{"formula": "Sc₂Cu₂Si₃", "sg": "Cmcm, orthorhombic", "xc": "phonons alone in r2SCAN, at 300 K", "electron λ_mfp (300 K, r2SCAN, any SOC correction applied) [nm]": 10.2, "electron-phonon resistivity ρe-ph at T = 300 K [uOhm cm]": 29.28}
{"formula": "Hf₂AlC MAX phase", "xc": "the Boltzmann equation for a metal (on r2SCAN's electron-phonon coupling, with PBEsol's spin-orbit correction)", "electron λ_mfp (300 K, r2SCAN, any SOC correction applied) [nm]": 11.0, "r2SCAN electron-phonon resistivity at 300 K, SOC-corrected where applicable [uOhm cm]": 16.48, "r2SCAN square-wire resistivity ρ (w = 8 nm, T = 300 K, any SOC correction included) [uOhm cm]": 22.1, "Drude relaxation time at 300 K [fs]": 16.7, "ratio of worst-direction to best-direction resistivity in r2SCAN, after any SOC correction": 4.36, "minimum over directions of the phonon-limited resistivity ρ at 300 K (r2SCAN, with SOC correction if any) [uOhm cm]": 12.25}
{"formula": "Cr₃Tc₂C₄", "sg": "P6₃/mmc, hexagonal", "xc": "phonons alone in r2SCAN, at 300 K", "electron λ_mfp (300 K, r2SCAN, any SOC correction applied) [nm]": 9.1, "electron-phonon resistivity ρe-ph at T = 300 K [uOhm cm]": 13.06}
{"formula": "Sc2GaAl5", "sg": "Pmmm", "xc": "phonons alone in r2SCAN, at 300 K", "electron λ_mfp (300 K, r2SCAN, any SOC correction applied) [nm]": 19.1, "r2SCAN electron-phonon resistivity at 300 K, SOC-corrected where applicable [uOhm cm]": 7.53}
{"formula": "Zr₃O", "sg": "R-3c, rhombohedral", "xc": "phonons alone in r2SCAN, at 300 K", "electron λ_mfp (300 K, r2SCAN, any SOC correction applied) [nm]": 6.2, "r2SCAN electron-phonon resistivity at 300 K, SOC-corrected where applicable [uOhm cm]": 57.49}
{"formula": "Sc4GaO", "sg": "Cmcm", "xc": "phonons alone in r2SCAN, at 300 K", "electron λ_mfp (300 K, r2SCAN, any SOC correction applied) [nm]": 2.7, "electron-phonon resistivity ρe-ph at T = 300 K [uOhm cm]": 99.39}
{"formula": "Y₄Sb₃Te₅", "sg": "Pmm2, orthorhombic", "xc": "the Boltzmann equation for a metal (on r2SCAN's electron-phonon coupling, with PBEsol's spin-orbit correction)", "electron λ_mfp (300 K, r2SCAN, any SOC correction applied) [nm]": 13.7, "r2SCAN electron-phonon resistivity at 300 K, SOC-corrected where applicable [uOhm cm]": 23.37, "r2SCAN square-wire resistivity ρ (w = 8 nm, T = 300 K, any SOC correction included) [uOhm cm]": 45.0, "Drude relaxation time at 300 K (r2SCAN, with any spin-orbit correction) [fs]": 10.6, "resistivity anisotropy ρ_max/ρ_min": 52.23, "phonon-limited resistivity along the most conductive direction at 300 K [uOhm cm]": 15.46}
{"formula": "rock-salt InP", "xc": "phonons alone in r2SCAN, at 300 K", "electron λ_mfp (300 K, r2SCAN, any SOC correction applied) [nm]": 2.9, "electron-phonon resistivity ρe-ph at T = 300 K [uOhm cm]": 40.39}
{"formula": "TaRu₇", "sg": "P-6m2, hexagonal", "xc": "the Boltzmann equation for a metal (on r2SCAN's electron-phonon coupling, with PBEsol's spin-orbit correction)", "electron λ_mfp (300 K, r2SCAN, any SOC correction applied) [nm]": 3.5, "r2SCAN electron-phonon resistivity at 300 K, SOC-corrected where applicable [uOhm cm]": 24.70, "r2SCAN square-wire resistivity ρ (w = 8 nm, T = 300 K, any SOC correction included) [uOhm cm]": 23.8, "Drude relaxation time at 300 K (r2SCAN, with any spin-orbit correction) [fs]": 6.1, "resistivity anisotropy ρ_max/ρ_min": 1.55, "phonon-limited resistivity along the most conductive direction at 300 K [uOhm cm]": 18.87}
{"formula": "YB2C2", "sg": "I4/mcm", "xc": "phonons alone in r2SCAN, at 300 K", "electron λ_mfp (300 K, r2SCAN, any SOC correction applied) [nm]": 9.2, "electron-phonon resistivity ρe-ph at T = 300 K [uOhm cm]": 17.88}
{"formula": "Na₃MgAs", "sg": "P4/nmm, tetragonal", "xc": "phonons alone in r2SCAN, at 300 K", "electron λ_mfp (300 K, r2SCAN, any SOC correction applied) [nm]": 21.2, "electron-phonon resistivity ρe-ph at T = 300 K [uOhm cm]": 16.28}
{"formula": "Sc3SiB5", "sg": "Amm2", "xc": "phonons alone in r2SCAN, at 300 K", "electron λ_mfp (300 K, r2SCAN, any SOC correction applied) [nm]": 12.4, "r2SCAN electron-phonon resistivity at 300 K, SOC-corrected where applicable [uOhm cm]": 11.30}
{"formula": "Sc₅GeSe₅", "sg": "C2/m, monoclinic", "xc": "phonons alone in r2SCAN, at 300 K", "electron λ_mfp (300 K, r2SCAN, any SOC correction applied) [nm]": 12.2, "r2SCAN electron-phonon resistivity at 300 K, SOC-corrected where applicable [uOhm cm]": 28.40}
{"formula": "B2 RuSi", "xc": "phonons alone in r2SCAN, at 300 K", "electron λ_mfp (300 K, r2SCAN, any SOC correction applied) [nm]": 44.1, "electron-phonon resistivity ρe-ph at T = 300 K [uOhm cm]": 4.55}
{"formula": "Sc₅As₄Te", "sg": "Immm, orthorhombic", "xc": "the Boltzmann equation for a metal (on r2SCAN's electron-phonon coupling, with PBEsol's spin-orbit correction)", "electron λ_mfp (300 K, r2SCAN, any SOC correction applied) [nm]": 15.7, "r2SCAN electron-phonon resistivity at 300 K, SOC-corrected where applicable [uOhm cm]": 20.94, "r2SCAN square-wire resistivity ρ (w = 8 nm, T = 300 K, any SOC correction included) [uOhm cm]": 34.9, "Drude relaxation time at 300 K (r2SCAN, with any spin-orbit correction) [fs]": 24.7, "resistivity anisotropy ρ_max/ρ_min": 1.77, "phonon-limited resistivity along the most conductive direction at 300 K [uOhm cm]": 17.45}
{"formula": "Ti₄SiN₃", "sg": "P6₃/mmc, hexagonal", "xc": "phonons alone in r2SCAN, at 300 K", "electron λ_mfp (300 K, r2SCAN, any SOC correction applied) [nm]": 3.4, "electron-phonon resistivity ρe-ph at T = 300 K [uOhm cm]": 36.88}